{"formula": "CoGeS", "sg": "P21/c", "case": "(010) surface, ending in GeS over Co", "xc": "r2SCAN", "mean of the two principal surface stresses (tension positive) [N/m]": -0.5}
{"formula": "K3AuO", "sg": "Pm-3m", "case": "(110) surface, ending in half a plane of K over KAuO, from the bulk band edges", "xc": "HSE06", "remark": "The ionisation energy lies outside the usual range, so it may be wrong", "electron affinity χ [eV]": 0.79}
{"formula": "BeZnSi2As4", "sg": "I-4, #82", "case": "Li incorporated on the Zn sublattice, at the allowed chemical potentials that minimize its formation energy", "xc": "r²SCAN with HSE06 band edges", "defect formation enthalpy with the Fermi energy at midgap [eV]": 0.31}
{"formula": "Er2Fe2Si2C", "sg": "C2/m", "case": "(20-1) surface, ending in ErSi over Fe", "xc": "r2SCAN", "outward displacement of the outermost Si atoms relative to the slab centre [Å]": -0.02, "outward displacement of the outermost Er atoms relative to the slab centre [Å]": -0.07}